Calculated properties

According to PBE0-D3(BJ) on a saddle from the learned potential OrbMol-v2, the bimolecular gas-phase insertion step SiF2 + IrH(CO)4 → Ir(SiHF2)(CO)4 (remark: not checked against measurements; DFT didn't confirm this saddle) has a relative electronic energy ΔE of the singlet TS (separated reactants as zero) of 148.2 kJ/mol.